{"compound": "cubic gallium(III) phosphide", "space_group": "F-43m, No. 216", "system": "recoiling Ga atom, one 35.7 eV recoil event along [1 1 0.17] in a 144-atom cell at 0 K, 4-fold coordinated by P, launched 28° from the vector to a bonded neighbour, initial line of flight passing 0.5 Å from the Ga atom 3.8 Å ahead", "method": "r2SCAN molecular dynamics", "recoil atom displacement after 5.7 fs [angstrom]": 0.56, "recoil atom displacement after 8.06 fs [angstrom]": 0.78, "recoil atom displacement after 11.87 fs [angstrom]": 1.11, "recoil atom displacement after 17.62 fs [angstrom]": 1.55, "recoil atom displacement after 26.13 fs [angstrom]": 2.11, "recoil atom displacement after 38.09 fs [angstrom]": 2.63}
{"compound": "IGZO", "system": "recoiling O atom, layered, Ga/Zn-ordered structure, axes b < a < c, bonded to 2 Ga and 2 Zn, 182-atom cell at 0 K, kicked about 3° off the line of one of its bonds, towards that neighbour, 3° from pointing at a bonded neighbour, 82° from the c axis, on a line that passes 0.1 Å from the Ga atom 1.9 Å ahead, one trajectory after a recoil of 35.7 eV", "method": "r2SCAN molecular dynamics", "remark": "may be off, as a trajectory didn't conserve energy well", "recoil atom displacement after 27.52 fs [angstrom]": 1.74, "recoil atom displacement after 41.48 fs [angstrom]": 2.97, "recoil atom displacement after 63.49 fs [angstrom]": 3.76, "recoil atom displacement after 95.24 fs [angstrom]": 4.38, "recoil atom displacement after 140.24 fs [angstrom]": 5.01, "recoil atom displacement after 207.74 fs [angstrom]": 4.92}
{"compound": "MoS2", "system": "recoiling S atom, 2H polytype, bonded to 3 Mo, 150-atom cell at 0 K, at r2SCAN+rVV10's lattice, kicked about 3° off the line of one of its bonds, towards that neighbour, 3° from pointing at a bonded neighbour, 47° from the c axis, on a line that passes 0.1 Å from the Mo atom 2.4 Å ahead, one trajectory after a recoil of 24.8 eV", "method": "r2SCAN molecular dynamics", "recoil atom displacement after 444.8 fs [angstrom]": 5.50, "recoil atom displacement after 661.67 fs [angstrom]": 5.37}
{"compound": "ordered In0.5Ga0.5As", "system": "recoiling As atom, CuAu-ordered zinc blende, struck atom bonded to 2 Ga and 2 In, 144-atom supercell at 0 K, kick about 3° off [111] and 70° off the nearest bond, aimed 2.2 Å wide of the As atom 3.3 Å ahead, single trajectory following a 9.95 eV recoil", "method": "r2SCAN molecular dynamics", "recoil atom displacement after 60.95 fs [angstrom]": 2.47, "recoil atom displacement after 90.76 fs [angstrom]": 2.98, "recoil atom displacement after 135.76 fs [angstrom]": 3.34, "recoil atom displacement after 203.26 fs [angstrom]": 3.49, "recoil atom displacement after 300.76 fs [angstrom]": 3.38}
{"compound": "cubic gallium antimonide", "space_group": "F-43m, No. 216", "system": "recoiling Sb atom, one 13.1 eV recoil event along [0.75 0.4 1] in a 144-atom cell at 0 K, 4-fold coordinated by Ga, launched 54° from the vector to a bonded neighbour, initial line of flight passing 1.4 Å from the Sb atom 4.1 Å ahead", "method": "r2SCAN molecular dynamics", "recoil atom displacement after 859.19 fs [angstrom]": 4.73, "recoil atom displacement after 1294.19 fs [angstrom]": 4.27}